Calculated properties

Formula; Case; Method; Remark; Result
amorphous Ga-Zn-O with Ga:Zn = 2:1; Ga atom (bonded to 4 O at 1.79 to 1.90 Å), defect-free quenched configuration #4; LAK on r2SCAN geometries; "such values missed their lab check; a learned potential made the glass"; quadrupole coupling C_Q of ⁷¹Ga -23.4 MHz
amorphous In-Ga oxide (In:Ga = 1:5); "Ga atom (bonded to 4 O; 2.82 Å from the defect) at an O vacancy holding two H (charge +2; as one H on metal and a hydroxyl; the missing O was bonded to 3 Ga; nearest metals Ga at 1.9 Å, Ga at 2.2 Å, Ga at 2.3 Å, In at 3.5 Å and Ga at 3.7 Å)"; DFT-r2SCAN; "such values missed their lab check; a learned potential made the glass"; "quadrupole coupling C_Q of ⁷¹Ga 21.2 MHz; field-gradient asymmetry η 0.54"
amorphous In-Ga-O with In:Ga = 2:1; Ga atom (bonded to 4 O at 1.81 to 1.85 Å), defect-free quenched configuration #6; r2SCAN with semicore states; "such values missed their lab check; a learned potential made the glass; the sign means little, as η is near 1"; quadrupole coupling C_Q of ⁷¹Ga 13.1 MHz
amorphous In-Ga-Zn oxide (In:Ga:Zn = 1:4:1); Ga atom (bonded to 4 O at 1.82 to 1.90 Å) (the lower in coupling of 2 such), defect-free, quenched sample 7; r2SCAN with semicore states; "such values missed their lab check; a learned potential made the glass"; quadrupole coupling C_Q of ⁷¹Ga -12.6 MHz
amorphous In-Ga-O with In:Ga = 1:2; Ga atom (bonded to 5 O at 1.85 to 2.06 Å) (the higher in coupling of 2 such), defect-free quenched configuration #5; r2SCAN with semicore states; "such values missed their lab check; a learned potential made the glass"; quadrupole coupling C_Q of ⁷¹Ga 11.9 MHz
amorphous Ga-Zn oxide (Ga:Zn = 1:1); Ga atom (bonded to 4 O at 1.84 to 1.89 Å), defect-free, quenched sample 6; LAK on r2SCAN geometries; "such values missed their lab check; a learned potential made the glass; the sign means little, as η is near 1"; quadrupole coupling C_Q of ⁷¹Ga 12.2 MHz
amorphous In-Ga-Zn oxide (In:Ga:Zn = 3:2:1); "Ga atom (bonded to 4 O; 3.83 Å from the defect) at interstitial H (charge -1; as a hydroxyl; nearest metals In at 2.5 Å, In at 2.6 Å, Ga at 2.6 Å, In at 2.6 Å and In at 2.8 Å)"; LAK on r2SCAN geometries; "such values missed their lab check; a learned potential made the glass; it may ionize in a larger cell; metals trap two of the electrons, and in HSE06 such forms are almost never as stable as charge +1"; quadrupole coupling C_Q of ⁷¹Ga 22.7 MHz
amorphous 2:3:1 indium-gallium-zinc oxide; "Ga atom (bonded to 4 O; 2.79 Å from the defect) at interstitial H (charge -1; as a hydroxyl; nearest metals Ga at 2.4 Å, Ga at 2.8 Å, Zn at 2.8 Å, In at 2.9 Å and In at 3.1 Å)"; DFT-r2SCAN; "such values missed their lab check; a learned potential made the glass; it may ionize in a larger cell; metals trap two of the electrons, and in HSE06 such forms are almost never as stable as charge +1; includes a lasting rearrangement of the glass; the sign means little, as η is near 1"; "quadrupole coupling C_Q of ⁷¹Ga 16.8 MHz; field-gradient asymmetry η 0.96"
amorphous Ga-Zn oxide (Ga:Zn = 5:1); "Ga atom (bonded to 4 O; 3.16 Å from the defect) at interstitial H (charge -1; as a hydroxyl; nearest metals Ga at 2.4 Å, Ga at 2.5 Å, Ga at 2.9 Å, Ga at 3.0 Å and Ga at 3.2 Å)"; LAK on r2SCAN geometries; "such values missed their lab check; a learned potential made the glass; metals trap two of the electrons; includes a lasting rearrangement of the glass"; quadrupole coupling C_Q of ⁷¹Ga 8.9 MHz
amorphous InGaZnO4; "Ga atom (bonded to 5 O; 3.89 Å from the defect) at an O vacancy with one H 2.7 Å away (charge -1; as H on metal; the missing O was bonded to 1 In and 3 Zn; the metals nearest to the vacant site are In at 1.4 Å, Zn at 2.2 Å, Zn at 2.4 Å, Zn at 3.0 Å and In at 3.2 Å)"; DFT-r2SCAN; "such values missed their lab check; a learned potential made the glass; metals trap two of the electrons, and in HSE06 such forms are almost never as stable as charge +1; includes a lasting rearrangement of the glass"; "quadrupole coupling C_Q of ⁷¹Ga 9.7 MHz; field-gradient asymmetry η 0.61"
amorphous 2:1:3 indium-gallium-zinc oxide; "Ga atom (bonded to 5 O and 1 H; to 5 O without the defect; 1.89 Å from the defect) at interstitial H (charge -1; as H on metal; nearest metals In at 1.8 Å, Ga at 1.9 Å, Zn at 2.5 Å, Zn at 3.2 Å and In at 3.3 Å)"; DFT-r2SCAN; "such values missed their lab check; a learned potential made the glass; usually not the lowest form at this charge; includes a lasting rearrangement of the glass"; "quadrupole coupling C_Q of ⁷¹Ga -19.9 MHz; field-gradient asymmetry η 0.72"
amorphous 3:1:1 indium-gallium-zinc oxide; "Ga atom (bonded to 5 O; 3.77 Å from the defect) at an O vacancy with one H 2.8 Å away (charge -1; as H on metal; the missing O was bonded to 3 In; the metals nearest to the vacant site are In at 1.6 Å, In at 1.8 Å, In at 2.3 Å, In at 3.2 Å and Ga at 3.6 Å)"; HSE06 on r2SCAN geometries; "such values missed their lab check; a learned potential made the glass; it may ionize in a larger cell; metals trap two of the electrons, and in HSE06 such forms are almost never as stable as charge +1"; quadrupole coupling C_Q of ⁷¹Ga -26.1 MHz